Simulation summary

Within PET-OMat-S (machine-learned potential), a (11-20)-oriented rhombohedral BaCu2In surface in R-3m (4.5 Å thick film) is found to have a surface energy of 0.64 J/m².
Within LDA, a (100)-oriented monoclinic Ga3Al2P5 surface in C2 (12.9 Å thick film) is found to have an electron affinity of 3.72 eV.
A neutral vacancy on the P sublattice (9-fold site) in hexagonal HfV6P4 in P-6m2 (relative to the pure elements, supercell of 33 atoms) was studied in r2SCAN, where its defect formation energy equals 3.86 eV.
A (100) thin film of PdAuSn6Sb2 (≈12-Å-thick layer, indices in the ordered crystal's lattice basis) was studied in r2SCAN, where its work function equals 4.21 eV.
A neutral Co vacancy in Nb4CoAs in P4/mcc (24-atom cell) was studied in PBEsol+DMFT, where its largest lasting moment of a d shell in the paramagnet equals 0.115 μB and its largest instantaneous moment of a d shell equals 1.748 μB.
a (010)-oriented monoclinic La3PtCu surface in C2/m (8.1 Å thick film) was studied in PBEsol, where its surface energy equals 1.09 J/m².
Within r2SCAN, a neutral vacancy on the Ag sublattice in rhombohedral Na2AgSbBr6 in R3 (cell size N_atoms = 40) is found to have a mean outward shift of the defect site's first shell of neighbours of 0.017 Å and a largest shift of a host atom of 0.146 Å.
Within r2SCAN+SOC, the (100) surface of La2Au2Ga in P4/mbm (11.8 Å film) (remark: doubtful: it includes the strain energy of another functional's geometry) is found to have a surface energy of 1.11 J/m².
a (100)-oriented orthorhombic PtAl3 surface in Pnma (6.8 Å thick film) was studied in AM05, where its work function equals 3.88 eV.
Within HSE06, a neutral Cd interstitial in Cd5ZnS3Se3 in Pm (24-atom cell) is found to have a calculated widest gap near the Fermi level of 0.665 eV and a calculated gap between filled and empty levels of 0.188 eV.
Within PET-MAD-S 1.6 (machine-learned potential), a (101)-oriented tetragonal RhCu4Zn5 surface in P4/mmm (11.6 Å thick film) is found to have a surface energy of 1.74 J/m².
Within HSE06, a (100)-oriented orthorhombic Zr2Zn3 surface in Fdd2 (9.3 Å thick film) is found to have a density of states within about 0.2 eV of the Fermi level of 0.866 states/eV per atom.
Neutral antisite vanadium on the Ti sublattice in tetragonal TiV2N in P4/nmm (relative to the pure elements, supercell of 32 atoms) was studied in vdW-DF-cx (remark: doubtful: it includes the strain energy of another functional's geometry), where its defect formation energy equals 1.21 eV.
Within r2SCAN+SOC, a neutral N vacancy in Ca9Bi3N2 in P-3m1 (28-atom cell) is found to have a density of states within about 0.4 eV of the Fermi level of 0.486 states/eV per atom.
Within r2SCAN, a neutral vacancy on the Te sublattice (6-fold site) in a sheet of Bi2Sb2S3Te3 (cell size N_atoms = 20) is found to have an electron affinity of 4.64 eV.
monoclinic Sn4S5SeTe2 in Pm was studied in optPBE-vdW, where its density of states within about 0.4 eV of the Fermi level equals 0.232 states/eV per atom.
A Hg-for-Cd substitution in tetragonal Mg2CdZnS4 in I-42m (1-in-5 replacement) was studied in PBEsol, where its calculated widest gap near the Fermi level equals 2.125 eV and its calculated gap between filled and empty levels equals 2.125 eV.
Within PBEsol, the (110) surface of Sn3GeSe4 in P2/c (10.5 Å film) is found to have a surface energy of 0.28 J/m².
Within r2SCAN, tetragonal CaMg5La4 in P4/mmm is found to have a lattice constant a of 3.995 Å, a lattice constant c of 19.78 Å, a density of 3.772 g/cm³, a mean distance to the nearest neighbour of 3.439 Å and a shortest distance between two atoms of 3.430 Å.
Experiment gives undoped YTaO4 (phase not stated) an optical gap of 5.2 eV (luminescence excitation spectrum). A neutral Y-on-Ta antisite in YTaO4 in Pmn21 (24-atom cell) was studied in PBEsol, where its calculated widest gap near the Fermi level equals 3.133 eV and its calculated gap between filled and empty levels equals 0.000 eV.
monoclinic MgCd2ZnTe4 in Cm was studied in r2SCAN, where its hole mass (harmonic mean over directions) equals 0.306 m_e.
a (010)-oriented monoclinic InGa3N2As2 surface in Cm (3.6 Å thick film) was studied in HSE03, where its calculated band gap equals 2.48 eV.
monoclinic TlHfS2Cl in P21/m was studied in LDA (remark: doubtful), where its hole mass (harmonic mean over directions) equals 1.228 m_e.
Within r2SCAN+rVV10, a C-for-Si substitution in hexagonal pentatitanium trisilicide in P63/mcm (1-in-12 replacement) is found to have a substitution energy of 1.85 eV.